As3B2Ga2Sb (R3m) by LDA (remark: without LO-TO splitting) -> highest zone-center phonon 662 cm-1
lithium mercury bismuth fluoride (LiHgBiF6) (P3) by evGW@r2SCAN -> calculated smallest direct gap 7.256 eV
strontium gallium silicide (Sr2GaSi3) (Pmm2) by PET-OMAD-S (machine-learned potential) -> lowest optical phonon at the zone centre (negative if imaginary) -28.07 cm⁻¹
Mg4SSe2Te (R3m) by HISS+SOC -> electron effective mass 0.23 m_e